an adlayer of AlF on Ru(0001), 1.02 nm² cell by harmonic free energies on rev-vdW-DF2 (remark: not checked against measurements; rough, and ignores reactions) → equilibrium adlayer density at 300 °C in 10 Pa AlF 13.8 per nm², equilibrium adlayer density at 400 °C in 10 Pa AlF 11.8 per nm²
O atom elimination from W(O)H upon gas-phase electron capture to leave the WH⁻ anion by r2SCAN-D4//ωB97X-D3(BJ) (remark: not checked against measurements) → thermodynamic threshold (T = 0 K) 6.47 eV
gaseous Ta(SH)4⁻, singlet, anion of: tetrakis(sulfanyl)tantalum by ωB97X-D3(BJ) (remark: a ground state's spin is unsure) → length of the shortest bond between central Ta and ligand S 2.374 Å, longest Ta–S distance from the central atom to a ligand 2.394 Å, smallest angle between two Ta–S bonds at the same Ta atom 90 deg, max. bond angle S-Ta-S 119 deg
rhombohedral InGaZnO4 (R3m) with Zr substituting for 11.1% of the Ga (1.4×10²¹ dopants per cm³), periodically doped crystal, Ga and Zn segregated by layer, neutral dopants, cell held at the pristine r2SCAN size and shape, no spin-orbit interaction by TASK on r2SCAN geometries (remark: not checked against measurements) → dopant-induced VB edge shift (host-core reference) -0.064 eV, Bloch character retained by the valence band edge 96 %, Zr contribution to the valence band maximum 0.2 %, ΔEC on doping (host-core aligned) 0.022 eV, unfolded spectral weight of the conduction band minimum 96 %, Zr character at the bottom of the conduction band 0.8 %
*NHN → *N2 + *H over Mo(111) by r2SCAN+rVV10//rev-vdW-DF2 (remark: the same calculation in rev-vdW-DF2 missed its lab check) → Ea from the adsorbed reactant 0.83 eV
Al-doped, O-deficient anatase TiO2 (2 Al_Ti + 1 V_O in 16 f.u.), one quasirandom arrangement, vanishing stress tensor, sp. gr. P1, ideal anatase crystal axes labeled so that a ≤ b by PBEsol (remark: the same calculation in r2SCAN+rVV10 missed its lab check) → frequency of the soft mode polarized along a 147 cm⁻¹, soft-mode frequency along the b axis 262 cm⁻¹, soft-mode frequency (E ∥ c) 310 cm⁻¹, soft-mode share of the a-axis lattice permittivity 0.09, relative weight of the soft mode in the phonon part of the permittivity (E ∥ b) 0.10, c-axis soft-mode contribution normalized to the c-axis ionic dielectric constant 0.13
substitutional N at the O site in amorphous InGaZnO4 quenched at 3 K/ps, fourfold O site in the pristine host, with Ga at 1.85 Å and Zn at 2.03, 2.07 and 2.09 Å by HSE06 (relaxed in HSE06) (remark: a learned potential made the glass; not checked against measurements, and a related check on crystals missed; one site in one model; includes a lasting rearrangement of the glass) → charge-state transition level (0/-) under the CBM 1.11 eV, charge-state transition level (0/-) referenced to the VBM 1.59 eV
gaseous InMe(CF3), name: methyl(trifluoromethyl)indium by ωB97M-V//ωB97X-D3(BJ) → proportion of In 5s character in the extra electron's orbital in the optimised anion structure 34 %, proportion of In 5p character in the extra electron's orbital in the optimised anion structure 33 %, proportion of C 2p character in the extra electron's orbital in the optimised anion structure 19 %, proportion of C 2s character in the extra electron's orbital in the optimised anion structure 5 %, residual weight of the relaxed anion's extra-electron orbital after projecting out the occupied free-atom shells 5 %, r.m.s. radius of the attached electron's orbital in the geometry-optimised anion 2.1 Å
reaction Al(OSiH3)(g) + e⁻ → Al⁺(g) + SiH3O⁻(g) + e⁻ by PBE0-D3(BJ)//ωB97X-D3(BJ) (remark: not checked against measurements) → thermodynamic threshold (T = 0 K) 8.72 eV
an extra N atom in amorphous TaN, in one cell, at the highest saddle of the easiest endless path, with nearby atoms Ta 1.96, Ta 2.29, Ta 2.36 Å away, without zero-point energy by PBEsol on rescaled r2SCAN geometries (remark: not checked against measurements; exchange with the host's own atoms wasn't searched, and may be easier; for H in metallic glasses such barriers are mostly above the measured ones; a learned potential made the glass) → activation energy of permeability (per atom, from N2 gas) 0.99 eV
GeSi3 (P-4m2), interstitial Cu, an ordered alloy by HSE06 (remark: a lower state may be missing; a less sure level; may be too deep; less sure for a partly filled d or f shell; this method missed its lab check) → charge-state transition level (+/0) referenced to the VBM 0.77 eV, charge-state transition level (+/0) under the CBM 0.16 eV
a 4-layer stack of H-MoTe2 in AbA BaB AcA CaC stacking, sites lettered from the bottom, anions in capitals by rev-vdW-DF2 (remark: not checked against measurements) → lattice parameter fixed to that of the isolated monolayer 3.523 Å, areal binding energy per interlayer interface 23.64 meV/Å², ΔV (top vacuum − bottom vacuum) -58.1 mV, out-of-plane 2D polarisation (positive upwards) -0.514 pC/m